- CuTiO3 in P-1, no. 2: r2SCAN+U theoretical density 5.04 g cm⁻³, energy above the convex hull of competing phases 40 meV per atom
- Sc4NbV3Ir8Sb8 in P-4, no. 81: r2SCAN with the gap of HSE06, with independent particles imaginary part of the film's refractive index at 365 nm 2.38, film refractive index at 365 nm 3.95
- InGaTe5 in I-4, no. 82, temperature: 300: r2SCAN meta-GGA c-axis κ_lat at room temperature from first-principles Boltzmann transport (r²SCAN) 2.75 W/mK
- Re4Al7Ge in P4mm: r2SCAN meta-GGA incompressibility 192 GPa
- (0001) Tl2SrTe2 surface in P-3m1, no. 164: r2SCAN+rVV10 surface energy 0.17 J/m2
- LaBiO4 in C2/c: Boltzmann equation in r2SCAN relative coherence contribution to the lattice thermal conductivity at room temperature (BTE, r2SCAN) 7.08 %, r2SCAN Boltzmann-transport lattice thermal conductivity anisotropy (highest/lowest direction) at room temperature 1.46, κ_lat along the lowest-conductivity axis (T = 300 K, r²SCAN) 3.70 W/mK, r2SCAN BTE mode-averaged phonon linewidth normalized by frequency at room temperature 2.42 %, κl,avg (300 K, phonon BTE, r2SCAN) 4.36 W/mK
- perovskite CdVO3 in Pnma, no. 62: r2SCAN+U net magnetization 0.00 μ_B/atom
- (11-20) LaAcO2Te surface in P3m1, no. 156: r2SCAN+rVV10 surface energy 0.74 J/m2